formula  space group  functional  σ_abs/V for a small spherical nanoparticle in water at λ = 400–700 nm [μm²/μm³]  σ_abs/V for a small spherical nanoparticle in water at λ = 700–1350 nm [μm²/μm³]
Y3Co4Al12  No. 194  r2SCAN meta-GGA  11  3.4
Pt6Ge2Si  P-62m  r2SCAN meta-GGA  13  3.7
Zr2TaRu5B2  P4/mbm  r2SCAN meta-GGA  6.6  2.2
Sr2In5Sn  I4mm  r2SCAN meta-GGA  13  4.3